DFT results

Calculations on the surface reaction HCOOH_ads → COOH_ads + H_ads on Mo(110) with 1.7 × 10¹⁴ cm⁻² of preadsorbed C6H6 (1.75 nm² cell) with r²SCAN+rVV10//rev-vdW-DF2 (remark: the same calculation in rev-vdW-DF2 missed its lab check on clean surfaces' barriers; the barrier may be too high, as the path starts above the reactants' lowest state; the clean surface's cell may differ in width) yield a transition-state destabilisation relative to the clean surface, both energies referenced to the gas (positive = less stable) of -0.05 eV. With optB88-vdW//rev-vdW-DF2, we obtain for the reaction Cu(dmap)2* → Cu(dmap)* + dmap* on Al-terminated θ-CuAl2(001) precovered with 21.9 Cu per nm² (1.83 nm² cell, dmap: 1-dimethylamino-2-propoxide) (remark: the same calculation in rev-vdW-DF2 missed its lab check on clean surfaces' barriers; the layer has a lower arrangement that the search missed; the saddle has no imaginary mode on a rigid slab; the layer rearranges into a lower form than its reference; the layer is metastable; the clean surface was searched harder than the layer; the clean surface's value is doubtful) a transition-state destabilisation relative to the clean surface, both energies referenced to the gas (positive = less stable) of 0.82 eV. With r²SCAN+rVV10//rev-vdW-DF2, we obtain for the reaction Rh(C2H4)2(acac)* → Rh(CH3C(O)CHC(CH2)O)(C2H4)2* + H* on Rh(211) precovered with 5.6 Al per nm² (1.78 nm² cell, acac: acetylacetonate) (remark: the same calculation in rev-vdW-DF2 missed its lab check on clean surfaces' barriers; the slab's lower magnetic state isn't used; it binds differently on the clean surface) a transition-state destabilisation relative to the clean surface, both energies referenced to the gas (positive = less stable) of 0.11 eV. Calculations on the reaction Ni(dmap)2* → Ni(dmap)* + dmap* on Ni/Si-terminated NiSi(111) precovered with 3.9 I per nm² (1.54 nm² cell, dmap: 1-dimethylamino-2-propoxide) with optB88-vdW//rev-vdW-DF2 (remark: the same calculation in rev-vdW-DF2 missed its lab check on clean surfaces' barriers; the clean surface was searched harder than the layer) yield a transition-state destabilisation relative to the clean surface, both energies referenced to the gas (positive = less stable) of 0.92 eV. Calculations on CH3CH(CH3)OH(ads) → CH3CH(CH3)O(ads) + H(ads) on Ru(0001) with 1.3 nm⁻² of preadsorbed 1,5-cyclooctadiene (1.59 nm² cell, cod: 1,5-cyclooctadiene) with optB88-vdW//rev-vdW-DF2 (remark: the same calculation in rev-vdW-DF2 missed its lab check on clean surfaces' barriers; the clean surface's cell may differ in width) yield a transition-state destabilisation relative to the clean surface, both energies referenced to the gas (positive = less stable) of 0.00 eV. Calculations on the reaction Ir(hfac)(CO)2* → Ir(CF3C(O)CC(CF3)O)(CO)2* + H* on Ir(211) precovered with 7.7 NH per nm² (1.82 nm² cell, hfac: hexafluoroacetylacetonate) with rev-vdW-DF2 (remark: this method missed its lab check on clean surfaces' barriers; the barrier may be far too high, as the path may not begin at the reactant's lowest pose; it binds differently on the clean surface) yield a transition-state destabilisation relative to the clean surface, both energies referenced to the gas (positive = less stable) of 2.46 eV. Calculations on SiHCl3* → SiCl3* + H* over Si-terminated Mo3Si(110) in the presence of 3.7 PF3 per nm² (1.35 nm² cell) with r²SCAN+rVV10//rev-vdW-DF2 (remark: the same calculation in rev-vdW-DF2 missed its lab check on clean surfaces' barriers; it binds differently on the clean surface; the clean surface's value is doubtful) yield a transition-state destabilisation relative to the clean surface, both energies referenced to the gas (positive = less stable) of 0.37 eV. Calculations on the reaction Co(iPr-amd)2* → Co(CH3CH(CH2)NC(CH3)NCH(CH3)CH3)(iPr-amd)* + H* on Co/Si-terminated CoSi(100) precovered with 2.6 CH3 per nm² (1.56 nm² cell, iPr-amd: N,N'-diisopropylacetamidinate) with r²SCAN+rVV10//rev-vdW-DF2 (remark: the same calculation in rev-vdW-DF2 missed its lab check on clean surfaces' barriers; the energy of spin polarization is rev-vdW-DF2's; the clean surface was searched harder than the layer; the slab's lower magnetic state isn't used; may be bound too weakly, as this method favours another spin) yield a transition-state destabilisation relative to the clean surface, both energies referenced to the gas (positive = less stable) of 1.69 eV. Calculations on the reaction SiH2Cl2* → SiH2Cl* + Cl* on Si-terminated IrSi(011) (axes b < a < c) precovered with 2.5 CH2CHCH2 per nm² (1.57 nm² cell) with optB88-vdW//rev-vdW-DF2 (remark: the same calculation in rev-vdW-DF2 missed its lab check on clean surfaces' barriers; DFT didn't follow the whole path; the clean surface's value is doubtful) yield a transition-state destabilisation relative to the clean surface, both energies referenced to the gas (positive = less stable) of 0.52 eV. Calculations on the reaction Ni(CH2CHCH2)(Cp)* → Ni(CH2CHCH2)* + (Cp)* on Si-terminated NiSi2(111) precovered with 2.6 N(CH3)2 per nm² (1.15 nm² cell) with r²SCAN+rVV10//rev-vdW-DF2 (remark: the same calculation in rev-vdW-DF2 missed its lab check on clean surfaces' barriers; the clean surface's value is doubtful; it binds differently on the clean surface) yield a transition-state destabilisation relative to the clean surface, both energies referenced to the gas (positive = less stable) of 0.57 eV. Calculations on the reaction Co(tmeda)Cl2* → Co(CH3N(CH2)CH2CH2N(CH3)CH3)Cl2* + H* on Si-terminated CoSi2(111) precovered with 8.1 H per nm² (1.49 nm² cell, tmeda: tetramethylethylenediamine) with r²SCAN+rVV10//rev-vdW-DF2 (remark: the same calculation in rev-vdW-DF2 missed its lab check on clean surfaces' barriers; the layer has a lower arrangement that the search missed; the barrier may be far too high, as the path may not begin at the reactant's lowest pose; the clean surface was searched harder than the layer; the clean surface's value is doubtful) yield a transition-state destabilisation relative to the clean surface, both energies referenced to the gas (positive = less stable) of 1.86 eV. Calculations on the reaction TiCpCl3* → TiCpCl2* + Cl* on Al-terminated γ-TiAl(110) precovered with 5.8 C2H5 per nm² (1.37 nm² cell) with r²SCAN+rVV10//rev-vdW-DF2 (remark: the same calculation in rev-vdW-DF2 missed its lab check on clean surfaces' barriers; the surface itself rearranges; the energy of spin polarization is rev-vdW-DF2's; the layer rearranges into a higher form than its reference, and a lower one may exist; may include a further rebuilding of the surface; a lower path, on which other bonds change too, may exist; the slab's lower magnetic state isn't used; it binds differently on the clean surface; the clean surface's value is doubtful) yield a transition-state destabilisation relative to the clean surface, both energies referenced to the gas (positive = less stable) of 1.97 eV. With RPBE//rev-vdW-DF2, we obtain for SiH2I2* dissociation to SiH2I* + I* on the (112) face of Si-terminated tetragonal MoSi2 carrying 4.0 PF3 per nm² (1.24 nm² cell) (remark: the layer has a lower arrangement that the search missed; the surface itself rearranges; counts from the reactant's rearranged layer; the top may be too high, as its layer is in a higher form than the reactant's; the search may have missed a lower arrangement of the layer; only an estimate, as no saddle converged; it binds differently on the clean surface) a transition-state destabilisation relative to the clean surface, both energies referenced to the gas (positive = less stable) of 0.79 eV.